DFT results

- amorphous InGaZnO4 (cooled at 3 K/ps), O atom (bonded to 3 Ga; 3.80 Å from the defect) at interstitial H (charge +1; as a hydroxyl; nearest metals Ga at 2.4 Å, In at 2.6 Å, Zn at 2.7 Å, Zn at 2.7 Å and Ga at 2.9 Å): HSE06 on r²SCAN geometries (remark: such values missed their lab check; a learned potential made the glass) quadrupole coupling C_Q of ¹⁷O 4.98 MHz